Simulation summary

Crystal	Symmetry	System	Method	Result
(301) Pd$_{2}$YSi surface	Pnma	-	r²SCAN	surface energy 1.5 J m-2
Ti$_{8}$ZrO$_{6}$	P2/m	-	r²SCAN	bulk modulus B$_{0}$ 184 GPa
Cu$_{2}$TeSe$_{2}$	C2	-	r2SCAN+rVV10	density 6.49 g cm⁻³; energy above the convex hull of competing phases 70 meV/atom; cohesive energy of the solid 3.32 eV/atom
AlCu$_{3}$Tb$_{3}$Si$_{2}$	Cmc2$_{1}$	-	r²SCAN	modulus of elasticity in shear 57 GPa; Young's modulus 142 GPa
delafossite InCuO$_{2}$	-	-	r2SCAN+rVV10	bulk modulus B$_{0}$ 144 GPa
Li2HgSn2F12	Cmm2	-	r2SCAN+rVV10	density 5.08 g cm⁻³; energy above the convex hull of competing phases 63 meV/atom; cohesive energy of the solid 3.91 eV/atom
LiB3N	P21/c	(010) surface	r²SCAN	surface energy 1.4 J m-2
Cu$_{2}$HfSi$_{2}$	P-3m1	-	r²SCAN	ΔE$_{f}$ -0.2 eV/atom
(10-14) Ga$_{2}$CaSb$_{2}$ surface	R-3m	-	r²SCAN	surface energy 0.4 J m-2
(011) Ag$_{9}$Mg$_{5}$ surface	Pmma	-	r²SCAN	surface energy 1.0 J m-2
Na2Dy2Cu4Sc2S9	C2/m	-	r²SCAN	modulus of elasticity in shear 33 GPa; Young's modulus 84 GPa
Co$_{3}$HfB$_{2}$	P6/mmm	-	r²SCAN	magnetic moment per atom 0.0 μB/atom